Calculated properties

When conduction electrons in hexagonal BaGa(BO3)F2 (P63/m) is calculated with HSE06 with spin–orbit coupling, the Seebeck coefficient (1e+18 cm⁻³ doping, 600 K) is -488 μV K⁻¹, the Seebeck coefficient (1e+19 cm⁻³ doping, 600 K) is -292 μV K⁻¹ and the Seebeck coefficient (1e+20 cm⁻³ doping, 600 K) is -121 μV K⁻¹. We ran HSE06 with spin–orbit coupling on conduction electrons in trigonal Ba3Zr2TiO9 (P-3m1) and found that its Seebeck coefficient (1e+18 cm⁻³ doping, 600 K) is -688 μV K⁻¹, its Seebeck coefficient (1e+19 cm⁻³ doping, 600 K) is -490 μV K⁻¹, its Seebeck coefficient (1e+20 cm⁻³ doping, 600 K) is -296 μV K⁻¹ and its Seebeck coefficient (1e+21 cm⁻³ doping, 600 K) is -128 μV K⁻¹.